Computed values

molybdenum phosphide [P-6m2], lithium diffusion via vacancies, substitutional on the Mo site, paired with V_Mo
functional: r2SCAN
remark: a structure wasn't relaxed in its final electronic state
Bader charge on Li at the saddle point: 0.86 e
transition-state lithium magnetic moment: 0 Bohr magnetons
saddle-point relaxation volume: 6.3 Å^3
closest Li-P contact in the saddle-point configuration: 2.49 Å
closest Li-Mo contact in the saddle-point configuration: 3.16 Å

Li substituted at the W position in non-crystalline W₅₀Si₂₀N₃₀, mean across local environments, one per site
functional: r2SCAN
remark: a learned potential made the glass
Q_B(Li): 0.86 e
atoms-in-molecules (AIM) volume of Li: 2.9 Å^3
magnetic moment on Li: 0 Bohr magnetons
shortest interatomic distance from Li: 1.95 Å

tantalum metal [Im-3m], lithium interstitial migration
functional: r2SCAN
net atomic charge of Li from Bader analysis, lowest-energy state: 0.75 e
Li magnetic moment in the lowest-energy configuration: 0 Bohr magnetons
defect-induced volume change upon relaxation, lowest-energy state: 13.6 Å^3
shortest Li–Ta interatomic distance in the most stable configuration: 2.12 Å

zirconium disilicide [Cmcm], Liᵢ defect
functional: r2SCAN
net Bader charge of lithium: 0.78 e
magnetic moment on the Li atom: 0 Bohr magnetons
Ω_rel: 9.7 Å^3
shortest Li-Si interatomic distance: 2.22 Å
shortest Li-Zr interatomic distance: 2.85 Å